compound & functional & remark & result \\
\hline
non-crystalline S₀.₆₇Si₀.₂Ge₀.₁₃ & a learned potential & - & ρ_mass 1.841 g cm⁻³; atomic number density 30.34 atoms/nm³; ⟨CN⟩ 2.678 \\
non-crystalline S₀.₆₄₅As₀.₂₄Ge₀.₁₁₅ & a learned potential & - & ρ_mass 2.700 g cm⁻³; atomic number density 34.59 atoms/nm³; ⟨CN⟩ 2.472 \\
amorphous Zr50Hf30La20 oxynitride with 15% N & r2SCAN+rVV10 & a learned potential made the glass & mass density ρm 6.874 g cm⁻³; E-modulus 131 GPa; average cation coordination number 6.35; mean bond distance 2.214 Å; ΔEf -3.40 eV atom⁻¹ \\
non-crystalline Zr₀.₅La₀.₂₅Nb₀.₂₅O₂ & r2SCAN+rVV10 & a learned potential made the glass & mass density ρm 5.473 g cm⁻³; E-modulus 107 GPa; average cation coordination number 6.51; mean bond distance 2.201 Å; ΔEf -3.50 eV atom⁻¹ \\
non-crystalline La₀.₈Ti₀.₂O₁.₆ & r2SCAN+rVV10 & a learned potential made the glass & mass density ρm 5.896 g cm⁻³; E-modulus 83.2 GPa; average cation coordination number 6.39; mean bond distance 2.378 Å; ΔEf -3.66 eV atom⁻¹ \\
amorphous Ge11Se89 & r2SCAN+rVV10 & a learned potential made the glass & mass density ρm 4.193 g cm⁻³; E-modulus 11.1 GPa; CN_avg 2.22; mean bond distance 2.368 Å; ΔEf -0.0102 eV atom⁻¹ \\
amorphous Si56Zr23B21 oxynitride with 40% N & r2SCAN+rVV10 & a learned potential made the glass & mass density ρm 3.255 g cm⁻³; E-modulus 113 GPa; average cation coordination number 4.15; mean bond distance 1.783 Å; ΔEf -2.20 eV atom⁻¹ \\
amorphous Sb20Ge17Te36S27 & r2SCAN+rVV10 & a learned potential made the glass & mass density ρm 4.788 g cm⁻³; E-modulus 19.5 GPa; CN_avg 2.61; mean bond distance 2.597 Å; ΔEf -0.0908 eV atom⁻¹ \\